Compound	System	Method	Remark	Result
O interstitial at the coincidence-lattice interface between tetragonal MoSi<sub>2</sub>(110) and Si-terminated 3C-SiC(111)	one solute atom per 0.71 nm², matched at 4:9 surface cells, rotated by 0.1°, SiC strained by -2% and -2.3%	RPBE	the same calculation in r2SCAN missed its lab check; an idealized interface, with no sites tried inside the SiC; includes a transfer of charge that parted faces wouldn't have	free-surface minus interface segregation energy per solute atom (Rice-Wang, negative = embrittling), with the solute on the SiC fracture surface -1.16 eV
Al at the coincidence interface of Cu(111) with Ta-terminated trigonal Ta2N(0001)	one solute atom per 0.72 nm², matched at 13:9 surface cells, rotated by 13.9°, Ta2N strained by -1.2% and -1.2%	RPBE	the same calculation in r2SCAN missed its lab check; an idealized interface, with no sites tried inside the Ta2N; the conductor would break within itself first	free-surface minus interface segregation energy per solute atom (Rice-Wang, negative = embrittling), with the solute on the Ta<sub>2</sub>N fracture surface 0.68 eV
phosphorus solute at the Σ5 (310)[001] coincidence-site-lattice symmetric tilt boundary in bcc molybdenum	one solute atom per 0.78 nm²	RPBE	only its sign in r2SCAN was checked against measurements	Rice-Wang change in cleavage work per impurity atom (negative when embrittling), impurity at its minimum-energy site on either cleaved surface -1.51 eV
Sb substituting for Si at the coincidence interface of B20 CoSi(001) with Ta-terminated WC-type TaN(0001)	one solute atom per 1.54 nm², matched at 8:21 surface cells, rotated by 0°, TaN strained by -0.5% and -1.5%	DFT-PBEsol	the same calculation in r2SCAN missed its lab check; an idealized interface, with no sites tried inside the TaN; the interface was relaxed in a higher electronic state; the conductor would break within itself first	free-surface minus interface segregation energy per solute atom (Rice-Wang, negative = embrittling), with the solute on the CoSi fracture surface -1.70 eV
Ta at the coincidence interface of Ru(0001) with Ta-terminated WC-type TaN(0001)	one solute atom per 1.01 nm², matched at 16:13 surface cells, rotated by 13.9°, TaN strained by 2.2% and 2.2%	RPBE	the same calculation in r2SCAN missed its lab check; an idealized interface, with no sites tried inside the TaN; the conductor would break within itself first	free-surface minus interface segregation energy per solute atom (Rice-Wang, negative = embrittling), with the solute on the TaN fracture surface 1.93 eV
Ta at the [1-100](11-22) STGB in hcp Ru (tilt axis [1-100], boundary plane (11-22))	one solute atom per 0.95 nm²	DFT-PBEsol	only its sign in r2SCAN was checked against measurements	Rice-Wang change in cleavage work per impurity atom (negative when embrittling), impurity at its minimum-energy site on either cleaved surface -0.02 eV
H at the Rh(111)/β-Si<sub>3</sub>N<sub>4</sub>(0001) coincidence interface	one solute atom per 1.56 nm², matched at 25:3 surface cells, rotated by 30°, Si3N4 strained by 2% and 2%	RPBE	the same calculation in r2SCAN missed its lab check; an idealized interface, with no sites tried inside the Si3N4; includes a transfer of charge that parted faces wouldn't have	free-surface minus interface segregation energy per solute atom (Rice-Wang, negative = embrittling), with the solute on the Si<sub>3</sub>N<sub>4</sub> fracture surface -0.47 eV
Cu substituting for Ru at the metastable form of the coincidence interface of RuAl(110) with O-terminated α-quartz SiO2(0001)	one solute atom per 1.26 nm², matched at 10:6 surface cells, rotated by 0°, SiO2 strained by 1.1% and -1%	RPBE	the same calculation in r2SCAN missed its lab check; an idealized interface, with no sites tried inside the SiO2; the partner has distorted; the clean interface may be only metastable; the fracture surfaces are metastable; the host has moments that may be an artifact; the interface was relaxed in a higher electronic state; the conductor would break within itself first; the bare oxygen-rich face may have a lower form	free-surface minus interface segregation energy per solute atom (Rice-Wang, negative = embrittling), with the solute on the RuAl fracture surface 0.39 eV
O at the Cu(111)/TaN(0001) coincidence interface with N-terminated WC-type TaN	one solute atom per 0.66 nm², matched at 4:3 surface cells, rotated by 30°, TaN strained by -0.6% and -0.6%	DFT-r2SCAN	this method missed its lab check; an idealized interface, with no sites tried inside the TaN; the fracture surfaces are metastable; the host has moments that may be an artifact	effect of solute on work of separation, per solute atom, Rice-Wang (positive = cohesion-enhancing, negative = embrittling), Cu-side fracture surface carrying the solute -1.62 eV; change in ideal work of separation per area, solute remaining on the Cu surface -0.39 J m-2
interfacial Sn in the Cu(111)/N-TiN(111) coincidence interface (N-terminated TiN)	one solute atom per 0.66 nm², matched at 4:3 surface cells, rotated by 30°, TiN strained by -2.4% and -2.4%	RPBE	the same calculation in r2SCAN missed its lab check; an idealized interface, with no sites tried inside the TiN	free-surface minus interface segregation energy per solute atom (Rice-Wang, negative = embrittling), with the solute on the TiN fracture surface -1.93 eV
Mn at the Σ9 (114)[1-10] symmetric tilt grain boundary in fcc Ir	one solute atom per 1.25 nm²	DFT-PBEsol	only its sign in r2SCAN was checked against measurements; the parted cell's thin grains changed as it relaxed	free-surface minus interface segregation energy per solute atom (Rice-Wang, negative = embrittling), with the solute at its as-cleaved surface site 0.24 eV
Si substituting for Ni at the coincidence interface of NiAl(110) with Ta-terminated WC-type TaN(0001)	one solute atom per 1.51 nm², matched at 13:20 surface cells, rotated by 16.1°, TaN strained by 1.5% and -0.6%	DFT-PBEsol	the same calculation in r2SCAN missed its lab check; an idealized interface, with no sites tried inside the TaN; the conductor would break within itself first	free-surface minus interface segregation energy per solute atom (Rice-Wang, negative = embrittling), with the solute on the TaN fracture surface 0.04 eV
Cl at the coincidence interface of Rh(111) with N-terminated TiN(111)	one solute atom per 1.00 nm², matched at 16:13 surface cells, rotated by 13.9°, TiN strained by -0.4% and -0.4%	DFT-r2SCAN	this method missed its lab check; an idealized interface, with no sites tried inside the TiN; the host has moments that may be an artifact	free-surface minus interface segregation energy per solute atom (Rice-Wang, negative = embrittling), with the solute on the TiN fracture surface -3.25 eV; change in work of separation per unit area, solute on the TiN fracture surface -0.52 J m-2
Co substituting for Cu at the Σ5 (310)[001] symmetric tilt grain boundary in θ-CuAl2	one solute atom per 0.91 nm²	RPBE	not checked against measurements	Rice-Wang change in cleavage work per impurity atom (negative when embrittling), impurity at its minimum-energy site on either cleaved surface 0.05 eV
MoSi<sub>2</sub> (C11b), (112)[1-10] symmetric tilt GB, Cu on Mo site	one solute atom per 0.82 nm²	RPBE	not checked against measurements	Rice-Wang change in cleavage work per impurity atom (negative when embrittling), impurity at its minimum-energy site on either cleaved surface -1.97 eV
Σ3 (111)[1-10] symmetric tilt CSL boundary in CsCl-type NiAl with Al substituted by P	one solute atom per 0.57 nm²	DFT-PBEsol	not checked against measurements	Rice-Wang change in cleavage work per impurity atom (negative when embrittling), impurity at its minimum-energy site on either cleaved surface -1.12 eV
Ag at the Mo(001)/TiN(001) coincidence interface	one solute atom per 0.79 nm², matched at 8:9 surface cells, rotated by 45°, TiN strained by -0.7% and -0.7%	DFT-r2SCAN	this method missed its lab check; an idealized interface, with no sites tried inside the TiN	effect of solute on work of separation, per solute atom, Rice-Wang (positive = cohesion-enhancing, negative = embrittling), Mo-side fracture surface carrying the solute -0.19 eV; change in ideal work of separation per area, solute remaining on the Mo surface -0.04 J m-2
Cl on the Ti site at the (131) twin boundary in C54 TiSi<sub>2</sub>	one solute atom per 0.73 nm², with a the shortest axis and c the longest	RPBE	not checked against measurements; a lower, rearranged form isn't counted	free-surface minus interface segregation energy per solute atom (Rice-Wang, negative = embrittling), with the solute at its as-cleaved surface site -4.11 eV
P substituting for Ti at the coincidence interface of C54 TiSi2(001) with Si-terminated 3C-SiC(111)	one solute atom per 0.59 nm², matched at 3:7 surface cells, rotated by 10.7°, SiC strained by 1.6% and 1%, with a the shortest axis and c the longest	RPBE	the same calculation in r2SCAN missed its lab check; an idealized interface, with no sites tried inside the SiC; the two sides sheared, so it depends on the coverage	free-surface minus interface segregation energy per solute atom (Rice-Wang, negative = embrittling), with the solute on the TiSi<sub>2</sub> fracture surface -0.85 eV
Si substituting for Al at the Σ7 (321)[-111] symmetric tilt grain boundary in CsCl-type RuAl	one solute atom per 1.00 nm²	DFT-r2SCAN	not checked against measurements; the host has moments that may be an artifact	Rice-Wang change in cleavage work per impurity atom (negative when embrittling), impurity at its minimum-energy site on either cleaved surface 0.17 eV; change in work of separation per unit area (solute at its most stable site on either fracture surface) 0.03 J m-2; E<sub>seg</sub>^FS (substitutional in bulk RuAl → lowest-energy site on either fracture surface, negative = bound) -0.07 eV
Au at the Σ5 (310)[001] symmetric tilt grain boundary in fcc Cu	one solute atom per 0.81 nm²	DFT-PBEsol	only its sign in r2SCAN was checked against measurements	Rice-Wang change in cleavage work per impurity atom (negative when embrittling), impurity at its minimum-energy site on either cleaved surface 0.13 eV
Ru at the Cu(111)/β-Si<sub>3</sub>N<sub>4</sub>(0001) coincidence interface	one solute atom per 0.50 nm², matched at 9:1 surface cells, rotated by 0°, Si3N4 strained by -0.3% and -0.3%	RPBE	the same calculation in r2SCAN missed its lab check; an idealized interface, with no sites tried inside the Si3N4; the conductor would break within itself first; the fracture surfaces are metastable	effect of solute on work of separation, per solute atom, Rice-Wang (positive = cohesion-enhancing, negative = embrittling), Cu-side fracture surface carrying the solute 0.48 eV
aluminum segregated at the Cu(111)∥Ti(0001) coincidence interface	one solute atom per 0.66 nm², matched at 4:3 surface cells, rotated by 30°, Ti strained by -0.6% and -0.6%	RPBE	the same calculation in r2SCAN missed its lab check; an idealized interface, with no sites tried inside the Ti; the conductor would break within itself first	effect of solute on work of separation, per solute atom, Rice-Wang (positive = cohesion-enhancing, negative = embrittling), Ti-side fracture surface carrying the solute 0.84 eV
oxygen atom occupying an interstitial hole at the Σ3 (111)[1-10] symmetric tilt CSL boundary in CsCl-structure RhAl	one solute atom per 0.61 nm²	RPBE	not checked against measurements; the fracture surfaces are metastable	Rice-Wang change in cleavage work per impurity atom (negative when embrittling), impurity at its minimum-energy site on either cleaved surface -1.92 eV
S substituting for Co at the coincidence interface of Si-terminated CoSi2(111) with N-terminated wurtzite AlN(000-1)	one solute atom per 1.10 nm², matched at 9:13 surface cells, rotated by 13.9°, AlN strained by 0.7% and 0.7%	DFT-PBEsol	the same calculation in r2SCAN missed its lab check; an idealized interface, with no sites tried inside the AlN; the conductor would break within itself first	free-surface minus interface segregation energy per solute atom (Rice-Wang, negative = embrittling), with the solute on the CoSi<sub>2</sub> fracture surface -1.75 eV
interstitial boron at the coincidence boundary between Al<sub>3</sub>Sc(111) and the Ta-terminated (0001) surface of WC-type TaN	one solute atom per 0.87 nm², matched at 1:4 surface cells, rotated by 0°, TaN strained by -1.6% and -1.6%	DFT-PBEsol	the same calculation in r2SCAN missed its lab check; an idealized interface, with no sites tried inside the TaN; the conductor would break within itself first	free-surface minus interface segregation energy per solute atom (Rice-Wang, negative = embrittling), with the solute on the Al<sub>3</sub>Sc fracture surface 0.04 eV
W substituting for Si at the Σ11 (113)[1-10] symmetric tilt grain boundary in fluorite CoSi2	one solute atom per 0.94 nm²	DFT-r2SCAN	not checked against measurements; the host has moments that may be an artifact; the fracture surfaces are metastable	free-surface minus interface segregation energy per solute atom (Rice-Wang, negative = embrittling), with the solute at its as-cleaved surface site 0.67 eV; change in work of separation per area, solute retained at the site exposed by cleavage 0.11 J m-2; E<sub>seg</sub>^FS (substitutional in bulk CoSi<sub>2</sub> → as-cleaved surface site, negative = bound) 0.41 eV
Cl substituting for Si at the metastable form of the coincidence interface of Si-terminated NiSi2(111) with O-terminated α-quartz SiO2(0001)	one solute atom per 0.88 nm², matched at 7:4 surface cells, rotated by 19.1°, SiO2 strained by 2.4% and 2.4%	DFT-r2SCAN	this method missed its lab check; an idealized interface, with no sites tried inside the SiO2; the partner has distorted; the clean interface may be only metastable; the conductor would break within itself first; the fracture surfaces are metastable; the bare oxygen-rich face may have a lower form	free-surface minus interface segregation energy per solute atom (Rice-Wang, negative = embrittling), with the solute on the NiSi<sub>2</sub> fracture surface -1.62 eV; change in work of separation per unit area, solute on the NiSi<sub>2</sub> fracture surface -0.30 J m-2
interstitial B at the Al<sub>3</sub>Sc(111)/N-terminated TiN(111) coincidence interface	one solute atom per 0.87 nm², matched at 1:4 surface cells, rotated by 0°, TiN strained by -3.4% and -3.4%	DFT-PBEsol	the same calculation in r2SCAN missed its lab check; an idealized interface, with no sites tried inside the TiN; the conductor would break within itself first	free-surface minus interface segregation energy per solute atom (Rice-Wang, negative = embrittling), with the solute on the Al<sub>3</sub>Sc fracture surface -0.95 eV
interstitial F at the Σ11 (113)[1-10] symmetric tilt grain boundary in L12 Al3Sc	one solute atom per 1.11 nm²	RPBE	not checked against measurements	free-surface minus interface segregation energy per solute atom (Rice-Wang, negative = embrittling), with the solute at its as-cleaved surface site -1.67 eV
Al at the Σ5 symmetric tilt grain boundary on the (310) plane with [001] tilt axis in fcc Rh	one solute atom per 0.91 nm²	DFT-r2SCAN	only its sign was checked against measurements	free-surface minus interface segregation energy per solute atom (Rice-Wang, negative = embrittling), with the solute at its as-cleaved surface site 0.09 eV; change in work of separation per area, solute retained at the site exposed by cleavage 0.02 J m-2
interstitial F at the coincidence interface of tetragonal WSi<sub>2</sub>(110) with N-terminated TiN(111)	one solute atom per 0.71 nm², matched at 4:9 surface cells, rotated by 0.2°, TiN strained by 1.2% and 0.4%	RPBE	the same calculation in r2SCAN missed its lab check; an idealized interface, with no sites tried inside the TiN	free-surface minus interface segregation energy per solute atom (Rice-Wang, negative = embrittling), with the solute on the TiN fracture surface -1.25 eV